Calculated properties

Task: estimate the B3LYP-D4/C-PCM with no outer waters result for aqueous [SnF3(OH)]²⁻ (seesaw, singlet).
Answer: shortest Sn–F bond distance 2.118 Å, d_max(Sn–F) 2.287 Å and Sn–O(hydroxide) bond distance 2.127 Å